Computed values

Crystal  Symmetry  System  Functional  Volume [Å³/atom]
Sn6Si3Ge  R3m  at 4.5 GPa  r²SCAN+SOC  27